| Crystal | Functional | Formation energy [eV/atom] |
|---|---|---|
| stannite ZnCu$_{2}$SiTe$_{4}$ | DFT-r2SCAN | -0.23 |